DFT results

We ran DFT-PBEsol on U2PtC2 (I4/mmm, tetragonal) (remark: the magnetic order is undecided) and found that its net magnetization is 0.47 μB/atom.

When AlSeCl (Pnma, orthorhombic) is calculated with r²SCAN+rVV10, the density ρ is 3.04 g/cm^3, the energy above the lowest-energy combination of other phases is 0 meV per atom and the E_coh is 3.96 eV/atom. When AlSeCl (monoclinic, P21/m) is measured, the density is 2.43 g/cm³.

We ran r²SCAN+rVV10 on U2Cu2As3O (P4/nmm, tetragonal) and found that its net magnetization is 0.58 μB/atom.

We ran DFT (r2SCAN) on FePd2Cu (I4/mmm) and found that its density ρ is 10.22 g/cm^3, its energy above the lowest-energy combination of other phases is -19 meV per atom, its E_coh is 4.36 eV/atom and its N(E_F) is 0.40 per eV per atom.